## the gas-phase reaction Si(OMe)3(hfac) → Si(OMe)3 + hfac, hfac: hexafluoroacetylacetonato
a collision-limit estimate on ωB97M(2)//PBE0-D3(BJ) results
remark: not checked against measurements
log10(k∞,max/s⁻¹) at 200 °C: -30.5
log10(k∞,max/s⁻¹) at 300 °C: -21.4
log10(k∞,max/s⁻¹) at 400 °C: -15.1

## polar orthorhombic (Pca21) Hf0.5Zr0.5O2 with Gd on 6.25% of the cation sites and compensating vacancies on 1.56% of the O sites, clamped to the polar phase's (111) plane at -3% biaxial strain, in its own lowest orientation, one quasi-random Hf15Zr15Gd2O63 cell
DFT (LDA) results
remark: not checked against measurements
shortest pseudocubic lattice parameter: 4.980 Å
second-longest pseudocubic lattice parameter: 5.013 Å
long-axis lattice parameter of the pseudocubic cell: 5.139 Å